DFT results

1. B6P (R-3m), temperature: 300, grain: 20, mass of: P, mass: 10.8: Boltzmann equation in the hybrid HSE06, with P's mass set to 10.8 mean lattice thermal conductivity at 300 K by the Boltzmann equation in HSE06, with one element's mass changed 221.66 W/(m K), lattice thermal conductivity in its best direction at 300 K by the Boltzmann equation in HSE06, with one element's mass changed 222.72 W/(m K), lattice thermal conductivity in its worst direction at 300 K by the Boltzmann equation in HSE06, with one element's mass changed 219.56 W/(m K), ratio of the best direction's lattice thermal conductivity to the worst's at 300 K by the Boltzmann equation in HSE06, with one element's mass changed 1.01, mean lattice thermal conductivity with one isotope of each element at 300 K by the Boltzmann equation in HSE06, with one element's mass changed 271.04 W/(m K), mean width of the phonons, as a share of their frequency, at 300 K by the Boltzmann equation in HSE06, with one element's mass changed 0.11 %